When CdTe (F-43m) with I on 6.25% of the Te sites (9.0×10²⁰ cm⁻³) (periodic array of neutral dopants, at the undoped r2SCAN+rVV10 lattice, no spin-orbit coupling) is calculated with HSE06 on r2SCAN geometries (remark: this method missed its lab check), the Moss–Burstein shift from rigid-band filling of the pure host to the same electron concentration is 1.327 eV, the electron effective mass from the plasma frequency (undoped host, rigid bands, same n) is 0.359 m_e and the bare plasma frequency ωp of the pristine host under rigid-band n-type doping to the same carrier density is 1.86 eV. We ran LAK on r2SCAN geometries on SnO2 (tetragonal, P42/mnm) with 2.08% I occupancy of the O site (1.1×10²¹ cm⁻³) (periodic array of neutral dopants, at the undoped r2SCAN lattice, site symmetry m, no spin-orbit coupling) (remark: the same calculation in HSE06 missed its lab check; another form is close in energy, and other methods may prefer it) and found that its Moss–Burstein shift from rigid-band filling of the pure host to the same electron concentration is 1.445 eV, its electron effective mass from the plasma frequency (undoped host, rigid bands, same n) is 0.408 m_e and its bare plasma frequency ωp of the pristine host under rigid-band n-type doping to the same carrier density is 1.97 eV. We ran r²SCAN on InGaZnO4 (R3m) with B on 6.25% of the Zn sites (7.7×10²⁰ cm⁻³) (crystal with Ga and Zn in separate layers, periodic array of neutral dopants, at the undoped r2SCAN lattice, site symmetry m, no spin-orbit coupling) (remark: the same calculation in HSE06 missed its lab check; another form is close in energy, and other methods may prefer it) and found that its Moss–Burstein shift from rigid-band filling of the pure host to the same electron concentration is 1.005 eV, its electron effective mass from the plasma frequency (undoped host, rigid bands, same n) is 0.391 m_e and its bare plasma frequency ωp of the pristine host under rigid-band n-type doping to the same carrier density is 1.64 eV. When Mn-doped InP (F-43m, 6.1×10²⁰ cm⁻³, 3.12% of In sites substituted) (periodic array of neutral dopants, at the undoped r2SCAN+rVV10 lattice, site symmetry -43m, no spin-orbit coupling) is calculated with LAK on r2SCAN geometries (remark: the same calculation in HSE06 missed its lab check), the BM shift (undoped host, RBA, same hole density p) is 0.315 eV, the optical mass m_opt of the pristine host in the rigid-band approximation (RBA) at equivalent hole doping is 0.551 m_e and the rigid-band unscreened plasma energy of the pristine host at equal hole density is 1.24 eV. We ran r²SCAN on CdTe (F-43m) with I on 1.56% of the Te sites (2.3×10²⁰ cm⁻³) (periodic array of neutral dopants, at the undoped r2SCAN+rVV10 lattice, no spin-orbit coupling) (remark: the same calculation in HSE06 missed its lab check) and found that its Moss–Burstein shift from rigid-band filling of the pure host to the same electron concentration is 0.850 eV, its electron effective mass from the plasma frequency (undoped host, rigid bands, same n) is 0.275 m_e and its bare plasma frequency ωp of the pristine host under rigid-band n-type doping to the same carrier density is 1.06 eV. When GaSb (F-43m) with Be on 6.25% of the Ga sites (1.1×10²¹ cm⁻³) (periodic array of neutral dopants, at the undoped r2SCAN+rVV10 lattice, no spin-orbit coupling) is calculated with r²SCAN (remark: the same calculation in HSE06 missed its lab check), the BM shift (undoped host, RBA, same hole density p) is 0.711 eV, the optical mass m_opt of the pristine host in the rigid-band approximation (RBA) at equivalent hole doping is 0.348 m_e and the rigid-band unscreened plasma energy of the pristine host at equal hole density is 2.09 eV. We ran HSE06 on r2SCAN geometries on β-Ga2O3 (C2/m) with 5.56% I occupancy of the O sublattice (N_I = 3.2×10²¹ cm⁻³) (periodic array of neutral dopants, site beside 3 Ga (1 of them tetrahedral), at the undoped r2SCAN lattice, no spin-orbit coupling) (remark: this method missed its lab check) and found that its Moss–Burstein shift from rigid-band filling of the pure host to the same electron concentration is 1.958 eV, its electron effective mass from the plasma frequency (undoped host, rigid bands, same n) is 0.564 m_e and its bare plasma frequency ωp of the pristine host under rigid-band n-type doping to the same carrier density is 2.78 eV. When Ge (Fd-3m) with V on 0.781% of the Ge sites (3.4×10²⁰ cm⁻³) (periodic array of neutral dopants, at the undoped r2SCAN lattice, no spin-orbit coupling, conduction band edge taken at L) is calculated with r²SCAN (remark: the same calculation in HSE06 missed its lab check), the blue shift of the absorption edge is 0.443 eV, the optical effective mass of holes m*_opt is 0.309 m_e and the ħω_p is 1.23 eV.